Calculated properties

Task: estimate the DD-RSH-CAM result for interstitial platinum in ordered In0.25Al0.75As [P-43m] (ordered alloy) (remark: a lower state may be missing; this method missed its lab check on levels).
Answer: PL band width W(300 K) for electron capture by the +1 state 0.36 eV

Q: What does ωB97M-V/C-PCM//B3LYP-D4 with no outer waters give for the aqueous equilibrium [Co(C2H3N3)(H2O)5]³⁺ + C2H3N3 ⇌ [Co(C2H3N3)2(H2O)4]³⁺ + H2O (ligand, in any protonation state: 1,2,4-triazole) (remark: the same calculation in ωB97M-V/SMD missed its lab check)?
A: The log K for binding at 25 °C is 12.0.

Task: estimate the PBE0-D3(BJ) on r2SCAN+rVV10 geometries result for the reaction Ge-O + NH3 → Ge-NH2 + H-O of one molecule with one Ge-O bond in amorphous-phase GeO2 (search over bonds of this kind, lowest result) (remark: the same calculation in r2SCAN+rVV10 missed its lab check on reaction energies; a learned potential made the glass).
Answer: reaction energy relative to the gas-phase molecule and the pristine glass (negative = exothermic) -0.80 eV

Task: estimate the transition-state theory on RPBE with PBEsol's prefactor result for a lone Zr adatom on stepped Ti(0001) at the B step (triangular microfacet) (remark: the same calculation in r2SCAN+rVV10 missed its lab check on barriers).
Answer: Γ_edge per path for hops along the step foot at 25 °C 5.5e+07 s⁻¹, Γ_edge per path for hops along the step foot at 100 °C 4.5e+08 s⁻¹, Γ_edge per path for hops along the step foot at 250 °C 4.9e+09 s⁻¹ and Γ_edge per path for hops along the step foot at 400 °C 1.9e+10 s⁻¹